First-principles data

gas-phase dissociative electron attachment e⁻ + WO2H(OiPr) → W(O)H(OiPr) + O⁻ | ωB97M-V//ωB97X-D3(BJ) (remark: not checked against measurements) | thermochemical onset at 0 K 5.82 eV
dissociative electron capture by gaseous PHF<sub>2</sub> to give PF<sub>2</sub>⁻ and atomic hydrogen | ωB97M-V//ωB97X-D3(BJ) (remark: not checked against measurements) | thermochemical onset at 0 K 2.39 eV
the gas-phase dissociative ionization e⁻ + CuCl(SMe2) → Cu(SMe2)⁺ + Cl + 2 e⁻ | PBE0-D3(BJ)//ωB97X-D3(BJ) (remark: not checked against measurements) | thermochemical onset at 0 K 10.55 eV
electron-impact ion-pair formation of Zn⁺ and Br⁻ from gas-phase ZnBr | ωB97M-V//ωB97X-D3(BJ) (remark: not checked against measurements) | thermochemical onset at 0 K 7.75 eV